According to DFT (PBEsol), the (001) facet of CrRu4Ga3 in I4/mmm, no. 139 has a work function Φ of 4.37 eV.
At the r2SCAN meta-GGA level, the (201) facet of Fe2AlB2 in Pbam, no. 55 shows a work function Φ of 4.72 eV.
According to r2SCAN meta-GGA, the (11-26) facet of Ta3O in R-3c, no. 167 has a work function Φ of 4.03 eV.
At the r2SCAN meta-GGA level, the (10-12) surface of Zr2AlN in P63/mmc shows a work function Φ of 3.39 eV.